DFT results

compound  case  method  remark  result
a free-standing (110) film of 8 cation layers cut from monoclinic (P21/c) Hf0.5Zr0.5O2  Hf and Zr in alternate planes, with 1 × (O replaced by 2 F) on each face per 38 Å² cell  r2SCAN+rVV10  not checked against measurements  surface stress component parallel to the 5.27 Å lattice vector (positive = tensile) -0.74 N/m; surface stress σ_s perpendicular to the 5.27 Å cell vector (negative if compressive) 0.90 N/m; absolute off-diagonal component of the surface stress tensor, with one axis along the 5.27 Å cell edge 0.33 N/m
wurtzite-type AlN containing Ge at 18.8% of cation sites and charge-balancing cation vacancies at 6.25% of cation sites  unstressed, one Al36Ge9N48 SQS, uniform polarity inversion across the flat-layer hexagonal state  HSE06 on r2SCAN+rVV10 geometries  not checked against measurements  polarisation switching barrier 223.4 meV per formula unit
hydroxylated Al2O3(0001) facet (alpha phase, bridge-site OH at 15.3 per nm²)  etch step *Al + *OH + HF(g) → *Al-F + H2O(g) (HF turning OH into H2O), simulation cell with a 1.37 nm² cross-section parallel to the surface  r2SCAN+rVV10  -  zero-point correction to the activation barrier from the adsorbed state -0.03 eV; zero-point correction to the apparent activation barrier, measured from the separated reactants 0.06 eV; zero-point correction to the adsorption energy before reaction 0.09 eV; zero-point contribution to the reaction energy with reactants and products both at infinite separation -0.02 eV
gaseous MnCl  -  ωB97M(2)//PBE0-D3(BJ)  -  energy of the broken-symmetry quintet relative to the septet 51.6 kJ/mol
reaction COH* → OH* + C* on N-terminated ε-TaN(10-11)  -  optB88-vdW//rev-vdW-DF2  the same calculation in rev-vdW-DF2 missed its lab check  transition-state energy relative to the adsorbed reactant 0.67 eV
bare Pt(111)  reaction Ru(C6H6)(chd) → C12H13Ru* + H* (by C-H scission; Ru(C6H6)(chd) = (benzene)(1,3-cyclohexadiene)ruthenium), 1.07 nm² cell  RPBE//r2SCAN+rVV10  not checked against measurements; its electronic state is in doubt  ΔE_rxn (separated reactants → adsorbed products, surface annealed) 0.37 eV
a-In–Ga–Zn–O with cation ratio In:Ga:Zn = 3:1:2  In atom (bonded to 5 O and 1 H; to 6 O without the defect; 1.94 Å from the defect) at an O vacancy holding one H (charge +1; as H on metal; the missing O was bonded to 3 In and 1 Zn; nearest metals Zn at 2.0 Å, In at 2.2 Å, In at 2.5 Å, In at 2.5 Å and In at 3.6 Å)  LAK on r2SCAN geometries  such values missed their lab check, which had only other elements; a learned potential made the glass  C_Q(¹¹⁵In) -138 MHz
fcc Cu Σ7 (321)[-111] symmetrical tilt boundary containing Cl  solute on the Cu site 1.6 Å away from the interface plane, boundary area of 0.96 nm² per solute atom  r2SCAN  this method missed its lab check  segregation energy ΔE_seg from a bulk Cu substitutional site (negative if bound) -0.83 eV
gas-phase dissociative ionization e⁻ + SnMe3(dmae) → SnMe2(dmae)⁺ + CH3 + 2 e⁻  dmae: 2-dimethylaminoethoxo  B2GP-PLYP-D3(BJ)//ωB97X-D3(BJ)  not checked against measurements  E_th (thermochemical, 0 K) 7.60 eV
amorphous In-Ga-Zn oxide (In:Ga:Zn = 1:1:4)  O atom (bonded to 1 In and 3 Zn; 3.91 Å from the defect) at an O vacancy (charge +2; the missing O was bonded to 1 In and 3 Zn; nearest metals Zn at 1.9 Å, Zn at 2.1 Å, In at 2.2 Å, Zn at 2.5 Å and Zn at 3.6 Å)  r2SCAN  not checked against measurements; a learned potential made the glass; without the cell's charged background, about 0.2 eV higher per unit of positive charge; with the core hole its sign may differ  initial-state ΔBE(O 1s) vs. the O mean in the defect-free film 0.23 eV; ΔE_B(O 1s, initial state) with respect to the same site in the defect-free cell 0.16 eV
cubic zinc-blende Ga0.75Sc0.25N with 33.3% of the cations substituted by Al  fully relaxed Ga20Al16Sc12N48 supercell, one special quasi-random structure  HSE06 on r2SCAN+rVV10 geometries  this method missed its lab check  computed band gap (counting any defect levels) 4.1 eV
amorphous In-Zn mixed oxide with a molar In-to-Zn ratio of 1:3  O atom (bonded to 1 In and 3 Zn at 1.89 to 2.15 Å), sample 4, generated by quenching, no defect introduced  r2SCAN  such values missed their lab check; a learned potential made the glass  ¹⁷O C_Q -1.65 MHz; EFG asymmetry parameter η 0.63